compound  functional  boundary energy [J/m²]  excess volume [Å]  specific resistance [fΩ m²]
Mo Σ9(221) GB (form II)  DFT (r2SCAN)  2.32  0.255  0.9353
a Σ5(210) grain boundary in Cu  DFT (r2SCAN)  1.01  0.339  0.1409